First-principles data

According to RPBE//rev-vdW-DF2, the ring-opening step cyclo[CH(O)CHCHCHCH]* -> CHCHCHCHCHO* on the Ni(111) surface has an activation barrier from the adsorbed reactant of 0.69 eV.
According to one-shot HSE06 on r2SCAN+rVV10 orbitals and geometries, a free-standing (110) film of 6 cation layers cut from monoclinic (P21/c) Hf0.5Zr0.5O2 (Hf and Zr in alternate planes, bare) (remark: this method missed its lab check; the k-mesh can miss a band edge) has an ionisation energy (from the bulk band edge, mean of both faces) of 6.84 eV.
At the CCSD(T)//ωB97X-D3(BJ) level, the reaction SnH2(CH=CH2)(g) + e⁻ → SnH2(g) + C2H3⁻(g) (remark: not checked against measurements) shows a thermochemical threshold energy at 0 K of 1.39 eV.
At the rev-vdW-DF2 level, the elementary step N2H4* → NH2NH* + H* on NH-covered Mo(110) with 12.5 preadsorbed NH per nm² (slab cell with a surface area of 1.12 nm²) (remark: this method missed its lab check on clean surfaces' barriers; the barrier may be too high, as the path starts above the reactants' lowest state; any barrier to entering the layer is left out) shows an energy of the transition state relative to the gas-phase reactant of 0.25 eV.